Crystal  Symmetry  System  Method  Remark  Result  measured
CaSn2As  P4/mmm  -  SOGGA  doubtful  mean Fermi velocity 7.795 10⁵ m/s  -
orthorhombic Rh3Ru  Pmmm, No. 47  -  rSCAN  doubtful  mean Fermi velocity 4.554 10⁵ m/s  -
cubic AlInPd2  Fm-3m, No. 225  -  DFT (LDA)  doubtful  mean Fermi velocity 10.93 10⁵ m/s  -
Ca3Mg  P-6m2  -  BEEF-vdW  doubtful  mean Fermi velocity 2.841 10⁵ m/s  -
Nb2CuSn  P4/mmm  -  HSE12s  doubtful  mean Fermi velocity 5.407 10⁵ m/s  -
orthorhombic Pt3Rh  Pmmm, No. 47  -  DFT (r2SCAN)  doubtful  mean Fermi velocity 3.145 10⁵ m/s  -
Nb3Pd  Cmmm  -  WC  -  mean Fermi velocity 4.486 10⁵ m/s; Drude plasma energy (mean over directions) 5.956 eV; resistivity times mean free path, ρλ (mean over directions) 7.876 10⁻¹⁶ Ω m²  -
orthorhombic CuLa2Si  Pmmm, No. 47  -  MS-B86bl  doubtful  mean Fermi velocity 3.445 10⁵ m/s  -
cubic AlZnAgSc  F-43m, No. 216  (001) in-plane biaxial strain of +3%  OFR2  -  mean Fermi velocity 7.420 10⁵ m/s; energy relative to the unstrained cell 7.788 meV/atom; mean in-plane stress, positive in tension 2.799 GPa  -
bcc V  -  -0.75% axial strain in the [111] direction  AM05  -  mean Fermi velocity 4.070 10⁵ m/s; Drude plasma energy (mean over directions) 8.420 eV; Drude plasma energy (in the basal plane) 8.421 eV; Drude plasma energy (along c) 8.418 eV; resistivity times mean free path, ρλ (mean over directions) 3.386 10⁻¹⁶ Ω m²; resistivity times mean free path, ρλ (in the basal plane) 3.378 10⁻¹⁶ Ω m²  unstrained V (Im-3m): plasma energy 5.29 eV (from infrared Drude fit, optical), plasma energy 5.2 eV
Nb3In  Cmmm  -  DFT (r2SCAN)  doubtful  mean Fermi velocity 4.383 10⁵ m/s  -
SrScAg2  P4/mmm  -  TPSS  -  mean Fermi velocity 3.959 10⁵ m/s  -